DFT results

When Ta6AlSn in No. 200 is calculated with r²SCAN, the formation enthalpy is -0.11 eV per atom.

When FeRuSi3 in No. 14 is calculated with r²SCAN, the magnetization M is 0.00 μ_B/atom.

When Pt2MoO4 in No. 15 is calculated with r²SCAN, the calculated density is 10.53 g cm⁻³, the E_hull (compound itself excluded from the hull) is 19 meV per atom, the cohesive energy is 5.36 eV per atom and the electronic density of states at the Fermi level N(EF) is 0.14 per eV per atom.

We ran HSE on CaC2 in No. 205 and found that its magnetization M is 0.00 μ_B/atom.

When CaB6O4N4 in No. 60 is calculated with HSE, the calculated bandgap energy is 6.06 eV.

We ran r²SCAN on RhSbSe in No. 29 and found that its modulus of elasticity in shear is 75 GPa and its Young's modulus is 187 GPa.

We ran linear response in r²SCAN on Hf6BC5 in C2/m and found that its EPC constant λ is 0.22.

We ran r²SCAN, of the electrons alone, at long wavelengths on LiBiTe2 in No. 141 and found that its birefringence is 3.007 and its refractive index n is 6.207.

We ran DD-r²SCANH with spin-orbit coupling on RbSnBi in No. 122 and found that its calculated bandgap energy is 1.19 eV.

When Ca2Y3In3Te8 in No. 166 (temperature: 300) is calculated with r²SCAN, the highest principal lattice thermal conductivity (LTC) at 300 K from an r2SCAN phonon BTE calculation is 1.41 W/mK, the average LTC at 300 K excluding isotope scattering, from r2SCAN Boltzmann transport calculations is 1.42 W/mK, the four-phonon contribution to the total scattering rate of heat-carrying phonons at 300 K (r2SCAN) is 13 %, the mean free path above which phonons carry half of the heat at 300 K (Boltzmann transport, r²SCAN) is 17.2 nm, the a-axis lattice thermal conductivity at 300 K (r2SCAN, phonon BTE) is 1.41 W/mK and the κL along b at 300 K (r2SCAN, phonon BTE) is 1.41 W/mK.

We ran r²SCAN+U on Ca5Mg4V6O24 in No. 98 and found that its modulus of elasticity in shear is 55 GPa and its Young's modulus is 140 GPa.

When ZnThN2 in R-3m is calculated with HSE, the magnetization M is 0.00 μ_B/atom.

When CuFe2PtO4 in No. 166 is calculated with r²SCAN+U, with independent particles, the imaginary refractive index k of the film at 365 nm is 1.66 and the film refractive index at 365 nm is 2.46.

We ran r²SCAN on Cu3GaS4 in No. 215 and found that its polarised reflectance contrast ΔR at 633 nm is 0 points, its mean imaginary relative permittivity ε″ due to interband transitions in the 800–2500 nm range is 8.3, its ⟨σ_abs⟩/V over the 700–1350 nm band for a small sphere in H₂O is 38.6 μm² per μm³ and its ⟨σ_abs⟩/V over the 400–700 nm band for a small sphere in H₂O is 7.9 μm² per μm³.

We ran r²SCAN on ScGaO3 in No. 160 and found that its formation enthalpy is -2.94 eV per atom.

We ran r²SCAN+U on a (100)-oriented surface of LiCr(TeO3)2 in No. 4 and found that its surface formation energy is 0.93 J m-2.

When a (01-15)-oriented surface of Ru3OsSi4 in No. 166 is calculated with r²SCAN, the surface formation energy is 2.00 J m-2.

We ran r²SCAN+rVV10 on a (100)-oriented surface of Li2MgCd4SiTe8 in No. 119 and found that its VBM depth below vacuum is 5.53 eV.

We ran r²SCAN+rVV10 on WMoSe2S2 in Pm and found that its magnetization M is 0.00 μ_B/atom.

When Sc5SiSe4 in No. 87 is calculated with isotropic Eliashberg theory in r²SCAN, the r2SCAN superconducting transition temperature from isotropic Eliashberg theory including any spin-orbit correction is 0.0 K.

When Zn11SiSb10 in P1 (temperature: 600, bands: hse06, carriers: holes, doping: 19) is calculated with r²SCAN's bands fitted to HSE06's (with spin-orbit coupling), the HSE06 band gap of the underlying bands, including spin–orbit coupling is 0.39 eV.

We ran r²SCAN+rVV10 on La5Zn2O2 in No. 46 and found that its calculated density is 6.09 g cm⁻³, its E_hull (compound itself excluded from the hull) is 74 meV per atom, its cohesive energy is 4.82 eV per atom and its electronic density of states at the Fermi level N(EF) is 0.54 per eV per atom.

When Th2P3S in Pmma is calculated with optB86b-vdW, the magnetization M is 0.00 μ_B/atom.

We ran rev-vdW-DF2 on ScOs2C in No. 71 and found that its magnetization M is 0.00 μ_B/atom.